{"compound": "clean GaP(001)-(2×4) mixed-dimer reconstruction", "system": "reaction Zn(C2H5)2(g) → ZnC2H5* + C2H5* (dissociative adsorption; ZnC2H5 goes to the P atom and C2H5 to the Ga atom) at the two atoms of one dimer (bare Ga and bare P), computational cell spanning 2.36 nm^2", "method": "r2SCAN+rVV10", "remark": "this method missed its lab check on barriers; no saddle was found; the barrier from the intact adsorbed state is unknown", "forward activation energy Ea (from the initial state) [eV]": 0.00}
{"compound": "CuCl(110)", "system": "ligand transfer Cl* + CH3COOH → CH3COO* + HCl, which hands CH3COO to a top Cu atom (originally bonded to 3 Cl), 1.60 nm² cell", "method": "rev-vdW-DF2//r2SCAN+rVV10", "remark": "r2SCAN+rVV10 missed its lab check on barriers; no saddle was found; the ligand ends on another atom; the product has a lower form; the whole slab distorted, so it may not be the real surface", "activation barrier relative to the adsorbed state [eV]": 1.43}
{"compound": "(0001) face of beta-Si₃N₄ bearing 6.0 fluorine atoms and 6.0 NH groups per square nanometer", "system": "etch step (*N)SiF3 + CH3F(g) → *N(CH3) + SiF4(g) (CH3F breaking the last Si-N back bond; once the site has reacted with 2 HF), lateral cell size: 1.50 nm²", "method": "HSE06-D3(BJ)//r2SCAN+rVV10 with a CCSD(T) cluster correction", "remark": "r2SCAN+rVV10 missed its lab check on barriers", "activation barrier relative to the adsorbed reactants [eV]": 3.47, "transition-state energy relative to the separated reactants [eV]": 3.11, "transition-state energy relative to the adsorbed products [eV]": 4.25, "overall barrier height (greatest energy of any state above any preceding one, desorption steps included) [eV]": 3.47}
{"compound": "hydroxylated α-Al2O3(0001), with 15.3 bridging OH per nm²", "system": "reaction O-H* + SnMe(NMe2)3 → O-SnMe(NMe2)2* + HNMe2 (first ligand exchange), 1.37 nm² cell", "method": "HSE06-D3(BJ)//r2SCAN+rVV10", "remark": "r2SCAN+rVV10 missed its lab check on barriers", "energy barrier relative to the adsorbed reactants [eV]": 0.78, "transition-state energy relative to the separated reactants [eV]": -0.46, "transition-state energy relative to the adsorbed products [eV]": 0.01}
{"compound": "(110) surface of germanium with every outermost atom terminated by a single fluorine atom", "system": "etch step (*Ge)(*GeF)GeF2 + HF(g) → (*GeF)GeF3 + *GeH (HF breaking the Ge-Ge back bond; once the site has reacted with 1 F2), lateral cell size: 1.36 nm²", "method": "RPBE//r2SCAN+rVV10", "remark": "r2SCAN+rVV10 missed its lab check on barriers", "activation barrier relative to the adsorbed reactants [eV]": 1.13, "transition-state energy relative to the separated reactants [eV]": 1.06, "reverse barrier height [eV]": 1.14}
{"compound": "α-cristobalite SiO₂(101) with a single-silanol surface concentration of 4.9 × 10¹⁴ cm⁻²", "system": "reaction Ga-O-H* + Sn(NMe2)4 → Ga-O-Sn(NMe2)3* + HNMe2 (next cycle's ligand exchange; following O-H* + GaMe3 → O-GaMe2* + CH4 and then O-GaMe2* + H2O → O-GaMe(OH)* + CH4 and then O-GaMe(OH)* + H2O → O-Ga(OH)2* + CH4; the grafted Ga is bonded to one O and one OH of the surface), computational cell spanning 1.63 nm^2", "method": "HSE06-D3(BJ)//r2SCAN+rVV10 with a ωB97M-V cluster correction", "remark": "r2SCAN+rVV10 missed its lab check on barriers; a barrierless path may exist; a lower path may exist; the starting surface has a lower form", "energy barrier relative to the adsorbed reactants [eV]": 0.58, "transition-state energy relative to the separated reactants [eV]": -1.44, "transition-state energy relative to the adsorbed products [eV]": 1.19, "overall kinetic barrier (largest E_later − E_earlier over all pairs of states, counting desorption) [eV]": 1.19}
{"compound": "otherwise clean Si(001)-2×1, with its top layer of Ge", "system": "reaction AsH* → As* + H* (decomposition of an adsorbed fragment; the group's H moves to a surface Ge atom that is bonded to its site) bridging neighbouring atoms of two dimers in one row (Ge and Ge), 2.36 nm² cell", "method": "RPBE//r2SCAN+rVV10", "remark": "r2SCAN+rVV10 missed its lab check on barriers", "reaction barrier [eV]": 1.02, "activation barrier for the reverse reaction [eV]": 0.66}
{"compound": "GaN(0001) at θ(Cl) = 0.75 ML with respect to top-layer Ga", "system": "ligand transfer Cl* + H(Me2amd) → Me2amd* + HCl (Me2amd = N,N'-dimethylacetamidinate), which hands Me2amd to a top Ga atom (originally bonded to 3 N and 2 Cl), in-plane supercell area: 1.05 nm2", "method": "RPBE//r2SCAN+rVV10", "remark": "r2SCAN+rVV10 missed its lab check on barriers; a higher saddle may lie on the way; a lower path may exist; the polar slab has an unscreened field; the saddle may be that of another motion", "activation barrier relative to the adsorbed state [eV]": 3.46, "transition-state energy relative to the separated reactants [eV]": 3.69, "backward barrier from an intermediate [eV]": 0.37}
{"compound": "dimerized Si(100)-(2×1) with one terminal Si-H bond per dimer atom", "system": "etch step (*Si)2(*SiH)SiF + HF(g) + H2O(g) → (*Si)2SiF2 + *SiH2 + H2O(g) (HF breaking the Si-Si dimer bond, with H2O as the proton's relay; doped with P; P in place of a subsurface Si, two bonds from the site), lateral cell size: 1.18 nm²", "method": "RPBE//r2SCAN+rVV10", "remark": "r2SCAN+rVV10 missed its lab check on barriers; a higher saddle may lie on the way; a state is metallic, and so sensitive to the k-mesh; for very heavy doping, and the dopant's effect is uncertain by about 0.1 eV; the saddle covers only part of the step", "activation barrier relative to the adsorbed reactants [eV]": 1.45}
{"compound": "otherwise H-covered diamond(111)", "system": "reaction H(g) + SiH3* → SiH2* + H2(g) (abstraction by a radical) at a surface C atom, a neighbouring C bears H, 0.88 nm² cell", "method": "ωB97M-V//r2SCAN+rVV10", "remark": "r2SCAN+rVV10 missed its lab check on barriers", "activation barrier relative to the adsorbed state [eV]": -0.03, "transition-state energy relative to the separated reactants [eV]": 0.06, "barrier for the back reaction of the adsorbed products [eV]": 0.71, "overall kinetic barrier for reaction and desorption (largest cumulative climb between any state and a later one) [eV]": 0.08}
{"compound": "ScF₃(100) (5-fold-coordinated site)", "system": "ligand transfer F* + BCl3 → Cl* + BFCl2, which hands Cl to a top Sc atom (originally bonded to 5 F; already with 2 Cl in place of as many F), in-plane supercell area: 1.62 nm2", "method": "HSE06-D3(BJ)//r2SCAN+rVV10", "remark": "r2SCAN+rVV10 missed its lab check on barriers; a higher saddle may lie on the way; other bonds change too; the saddle covers only a later part of the step", "activation barrier relative to the adsorbed state [eV]": 0.28, "transition-state energy relative to the separated reactants [eV]": -0.99, "overall barrier height with desorption, max(Ej − Ei) for state j after state i [eV]": 1.25}
{"compound": "pristine InAs(110) surface", "system": "reaction ZnEt2 → ZnEt* + Et* (dissociative adsorption), 1.57 nm² simulation cell", "method": "r2SCAN+rVV10", "remark": "this method missed its lab check on barriers", "activation barrier relative to the adsorbed state [eV]": 0.32, "transition-state energy relative to the separated reactants [eV]": -0.69, "activation energy of the reverse reaction [eV]": 0.52, "Ea,overall (largest energy increase from any state to a later one) [eV]": 0.32}